Simulation summary

GaInBN<sub>3</sub> (space group P3m1) | revPBE (remark: doubtful: it includes the strain energy of another functional's geometry) | energy of formation 0.16 eV per atom
Ta<sub>5</sub>CrC<sub>3</sub>Si<sub>3</sub> (space group Cm) | PW91 (remark: doubtful: it includes the strain energy of another functional's geometry) | energy of formation -0.29 eV per atom
Li<sub>2</sub>CdSnS<sub>4</sub> (space group I-42m) | PBEsol+D3 | energy of formation -0.98 eV per atom
Hf<sub>3</sub>TiCN<sub>3</sub> (space group I4mm) | LDA (remark: doubtful: it includes the strain energy of another functional's geometry) | energy of formation -1.88 eV per atom